DFT results

| Formula | Symmetry | Case | Functional | Remark | Result |
|---|---|---|---|---|---|
| Ba2TaO4 | I4/mmm, No. 139 | - | SevenNet-0 (machine-learned potential) | - | bulk elastic modulus 80 GPa |
| Ta10Nb3 | P-1, No. 2 | neutral Nb-site vacancy (site 2 of 2), supercell of 26 atoms, under tantalum-rich conditions | r²SCAN | - | ΔE_f 3.16 eV |
| Au2Ag3Zn6 | - | thin (001)-oriented layer, thickness ≈ 10 Å, indices referred to the ordered cell | r²SCAN | doubtful | density of states within about 0.2 eV of the Fermi energy 0.275 states/eV per atom |
| MnNiF6 | R-3, No. 148 | (11-20) facet, 7.4 Å slab | GGA-PBEsol | - | largest local spin magnetic moment μ_spin 2.685 Bohr magnetons |
| rock-salt PbSe | Fm-3m, No. 225 | Ta dopant on a Pb site, substituted fraction x = 1/16 | LDA | doubtful: it includes the strain energy of another functional's geometry | ΔE_sub 2.63 eV |
| MgAl2Se4 | I-4, No. 82 | Sb dopant on a Se site, substituted fraction x = 1/20 | r²SCAN | - | calculated largest spacing between adjacent energy levels near the Fermi level 1.370 eV; calculated occupied-unoccupied gap 1.091 eV |
| Y2Zn2Al | - | thin (100)-oriented layer, slab thickness of about 10 Å, indexed in the ordered cell, Y atoms nearest the surface replaced with Gd | GGA-PBEsol | - | calculated band gap 0.00 eV |
| Zr2MoCu | Fm-3m, No. 225 | neutral Zr-site vacancy, 32-atom host supercell, chemical potentials taken from the elemental phases | r²SCAN | doubtful | ΔE_f 3.53 eV |
| Sc2CoRh3Sn2 | Fmmm, No. 69 | - | r²SCAN | - | average distance from Rh to its 8 nearest neighbors 2.768 angstrom |
| Fr2PtH4 | I4/mmm, No. 139 | neutral Fr-site vacancy, 28-atom host supercell, chemical potentials taken from the elemental phases | r2SCAN+rVV10 | - | ΔE_f 4.13 eV |
| Sn2GeSi | P21/m | (010) surface, 8.6 Å film, hydrogen-capped | HSE | - | ionization potential 4.89 eV |
| ZrSe3 | P2_1/m, No. 11 | Ge dopant on a Se site (site 2 of 3), substituted fraction x = 1/24 | HSE | doubtful: it includes the strain energy of another functional's geometry | ΔE_sub 1.72 eV |